compound, case, functional, remark, Fermi-level-referenced O 1s binding energy (calibrated with one measured line) [eV]
sandwich of non-crystalline Al2O3 between TaN(001) slabs (oxygen content raised by 4.8 atoms per nm²), O atom (bonded to 3 Al at 1.75 to 1.80 Å; 2.6 Å from the defect's centre; 4.3 Å into the amorphous Al2O3 from the electrode's outer plane) at interstitial F (2.0 Å into the amorphous Al2O3 from the electrode's outer plane) in a stack, LAK ΔSCF on r2SCAN geometries, "atoms' shifts narrowly missed their lab check; one small model of the interface; the stack has a lower, rebuilt form; the oxide's binding energies are probably too high", 532.80